| Crystal | Case | Method | Remark | Hf 4f7/2 BE (vs. E<sub>vac</sub> of the adsorbate-free surface, one-point calibration to experiment) [eV] |
|---|---|---|---|---|
| fluorinated m-HfO<sub>2</sub>(-111) at a coverage of 18.3 F atoms nm⁻² | surface Hf atom (bonded to 3 O and 4 F, and to O of the adsorbate; 2.1 Å below the adsorbate-free surface's top heavy atom) beside intact adsorbed iPrOH, coverage 0.76 per nm² | PBEsol ΔSCF on r2SCAN+rVV10 geometries | its lab check passed, but had no case like this; the surface is metastable, as it has a lower form; its calibration, in a metal, may not carry over; a bond of the surface opens; less sure for a transition metal in a compound | 24.22 |
| SiO<sub>2</sub>(0001) (α-quartz, 9.7 geminal silanols/nm²) | Hf atom (bonded to 4 I, and to O of the surface) of intact adsorbed HfI4, coverage 0.70 per nm² | PBEsol ΔSCF on r2SCAN+rVV10 geometries | its lab check passed, but had no case like this; its calibration, in a metal, may not carry over; less sure for a transition metal in a compound | 22.23 |